First-principles data

Q: What does DFT-PBEsol give for Hg2AuCu (P4/mmm)?
A: The N(E) within ~0.4 eV of EF is 0.286 states/eV per atom and the ω_max(Γ) of the simulation cell is 160.3 cm⁻¹.

Task: estimate the DFT-HSE06 result for monoclinic PdPt3Te4 (C2/m).
Answer: N(E) within ~0.4 eV of EF 0.419 states/eV per atom, ω_max(Γ) of the simulation cell 165.0 cm⁻¹ and enthalpy of mixing ΔH_mix from the P63/mmc end members PdTe and PtTe -11.18 meV/atom

Q: What does MS-PBEl give for monoclinic TiTeH2 (Cm)?
A: The N(E) within ~0.4 eV of EF is 0.266 states/eV per atom.

Q: What does vdW-DF-cx give for orthorhombic Au2SnTe3 (Cmc21)?
A: The N(E) within ~0.4 eV of EF is 0.424 states/eV per atom.